* LiAgSe (P4/nmm), +2% biaxial strain in the (001) plane, other dimensions held: PBE strain energy E_s 4.452 meV/atom, mean in-plane stress (negative in compression) 1.845 GPa
* sillimanite (Al2SiO5) (Pnma), +1.6% biaxial strain in the (100) plane: rigid-ion Morse (force field) strain energy E_s 5.012 meV/atom, mean in-plane stress (negative in compression) 4.926 GPa
* FeCo3PdNi3 (P-4m2), -1.2% uniaxial strain along [001]: SevenNet-0 (machine-learned potential) strain energy E_s 0.439 meV/atom, σ (uniaxial, tension positive) -0.986 GPa
* barium titanate (BaTiO3) (I4/m), +2% biaxial strain in the (001) plane: r2SCAN strain energy E_s 3.657 meV/atom, mean in-plane stress (negative in compression) 2.100 GPa
* ZrSnAs2I2 (P2/m), +1% biaxial strain in the (100) plane: PBE+D3(BJ) (remark: doubtful) strain energy E_s 0.692 meV/atom
* epsilon-iron monosilicide, +2% biaxial strain in the (111) plane: PET-MAD-S 1.6 (machine-learned potential) strain energy E_s 11.94 meV/atom, mean in-plane stress (negative in compression) 8.537 GPa
* Sc3InGaN5 (I4mm), +1% uniaxial strain along [001]: SevenNet-0 (machine-learned potential) strain energy E_s 0.934 meV/atom, σ (uniaxial, tension positive) 2.600 GPa
* ScIn3N4 (P3m1), +1.6% biaxial strain in the (0001) plane: PET-MAD-S 1.6 (machine-learned potential) strain energy E_s 5.207 meV/atom, mean in-plane stress (negative in compression) 3.366 GPa
* SrSbP (P4/nmm), +1.6% biaxial strain in the (001) plane: PBE+D3 strain energy E_s 5.427 meV/atom, mean in-plane stress (negative in compression) 1.751 GPa
* MgZnO2 (P3m1), -1.5% uniaxial strain along [1-100], other dimensions held: PBE strain energy E_s 1.830 meV/atom, σ (uniaxial, tension positive) -2.894 GPa
* L12 Fe3Ga (Pm-3m), +0.75% biaxial strain in the (001) plane: MACE-MPA-0 (machine-learned potential) strain energy E_s 0.290 meV/atom, mean in-plane stress (negative in compression) 0.485 GPa
* CdHgSTe (P3m1), -1.5% biaxial strain in the (0001) plane, other dimensions held: PBEsol strain energy E_s 4.918 meV/atom, mean in-plane stress (negative in compression) -1.692 GPa
* cementite-type Pd3P, -1.6% uniaxial strain along [010]: PET-OMAD-S (machine-learned potential) strain energy E_s 1.810 meV/atom, σ (uniaxial, tension positive) -2.589 GPa
* In3NPAs (Imm2), +2.25% shear strain between [010] and [001]: PBE strain energy E_s 1.360 meV/atom, tangential stress 0.847 GPa
* rock-salt InN (Fm-3m), +1.6% uniaxial strain along [001]: rSCAN strain energy E_s 0.899 meV/atom, σ (uniaxial, tension positive) 2.663 GPa
* Hg2STe (P-4m2), +0.5% uniaxial strain along [001]: r2SCAN+rVV10 strain energy E_s 0.054 meV/atom, σ (uniaxial, tension positive) 0.109 GPa
* rock salt lead telluride, -0.75% uniaxial strain along [111]: GFN1-xTB (tight binding) strain energy E_s 0.235 meV/atom, σ (uniaxial, tension positive) -0.303 GPa
* WMoS4 (P-6m2), -1.5% biaxial strain in the (0001) plane: PBE+D3(BJ) strain energy E_s 7.721 meV/atom, mean in-plane stress (negative in compression) -4.646 GPa
* InGaPAs (R3m), -0.5% biaxial strain in the (0001) plane: PBEsol strain energy E_s 0.547 meV/atom, mean in-plane stress (negative in compression) -0.690 GPa
* Li3Al2Bi2 (C2/m), -1.6% biaxial strain in the (100) plane: PBEsol (remark: doubtful) strain energy E_s 1.909 meV/atom
* hcp gold, +0.5% biaxial strain in the (11-20) plane: SevenNet-l3i5 (machine-learned potential) strain energy E_s 0.261 meV/atom, mean in-plane stress (negative in compression) 0.473 GPa
* In3Al4P3As4 (R3m), +1.6% biaxial strain in the (0001) plane, other dimensions held: PET-OMAD-S+D3(BJ) (machine-learned potential) strain energy E_s 6.141 meV/atom, mean in-plane stress (negative in compression) 2.550 GPa
* Zn4WO7 (F-43m), -2% biaxial strain in the (111) plane: SevenNet-l3i5 (machine-learned potential) strain energy E_s 6.587 meV/atom, mean in-plane stress (negative in compression) -3.830 GPa
* bismuth chloride (BiCl3), free-standing 2D crystal, +0.8% uniaxial strain in its plane, at right angles to a shortest lattice vector: LDA strain energy E_s 0.044 meV/atom, in-plane uniaxial stress (+ tensile, − compressive) 0.034 N/m
* rock salt zinc oxide (Fm-3m), +1% biaxial strain in the (001) plane, other dimensions held: HSE06 (remark: doubtful: it includes the strain energy of another functional's geometry) strain energy E_s 2.468 meV/atom
* TlSe-type thallium indium ditelluride, +2% biaxial strain in the (110) plane, other dimensions held: LDA strain energy E_s 5.266 meV/atom, mean in-plane stress (negative in compression) 1.419 GPa
* CdZn2O3 (Cm), +0.75% uniaxial strain along [100]: PBE+D3 strain energy E_s 0.195 meV/atom, σ (uniaxial, tension positive) 0.638 GPa
* In6Ga2Te3Se5 (Pm), -2% biaxial strain in the (001) plane: MACE-MPA-0+D3(BJ) (machine-learned potential) strain energy E_s 5.690 meV/atom, mean in-plane stress (negative in compression) -1.550 GPa
* Pt4SiGe3 (Pm), +2% biaxial strain in the (001) plane: PET-MAD-S 1.6 (machine-learned potential) strain energy E_s 7.643 meV/atom, mean in-plane stress (negative in compression) 3.615 GPa
* KSrHfBiO6 (F-43m), +0.75% biaxial strain in the (001) plane: vdW-DF-cx strain energy E_s 1.696 meV/atom, mean in-plane stress (negative in compression) 2.461 GPa
* InAlN2 (P3m1), -1.5% uniaxial strain along [0001]: PBEsol strain energy E_s 2.630 meV/atom, σ (uniaxial, tension positive) -4.160 GPa
* CaLaPd4Ge4 (C2/m), +3% uniaxial strain along [010]: PET-OMat-S (machine-learned potential) strain energy E_s 4.364 meV/atom, σ (uniaxial, tension positive) 2.470 GPa